According to PBEsol, MnFeNi2 (Pmmm) (+0.8% biaxial strain in the (001) plane) (remark: not the ground state) has an average DOS within approximately ±0.2 eV of the Fermi level of 1.274 states/eV per atom, an average electron speed at the Fermi level of 2.241 10⁵ m/s, a spin polarization around the Fermi energy of 39.66 %, a maximum spin magnetic moment on a single atom of 2.297 μ_B, a ΔE vs. the undeformed cell of 2.159 meV atom⁻¹ and an average in-plane stress (σxx + σyy)/2 (tensile > 0) of 3.605 GPa.